Calculated properties

According to DFT (r2SCAN), NdPr2LaN4 (P2/m, monoclinic) has a first-neighbor distance r(Nd–N) of 2.60 Å, a first-neighbor distance r(Pr–N) of 2.60 Å and a first-neighbor distance r(La–N) of 2.62 Å. According to DFT (r2SCAN), Mo2DyRbO8 (P-3m1, trigonal) has a first-neighbor distance r(Mo–O) of 1.72 Å, a first-neighbor distance r(Dy–O) of 2.24 Å and a first-neighbor distance r(Rb–O) of 3.03 Å. At the DFT (r2SCAN) level, HfVAs (Pnma) shows a first-neighbor distance r(V–As) of 2.51 Å and a first-neighbor distance r(Hf–As) of 2.71 Å. According to DFT (r2SCAN), RhNi3Y2Ge4 (P-4m2, tetragonal) has a first-neighbor distance r(Ni–Ge) of 2.33 Å, a first-neighbor distance r(Rh–Ge) of 2.44 Å and a first-neighbor distance r(Y–Ge) of 3.09 Å.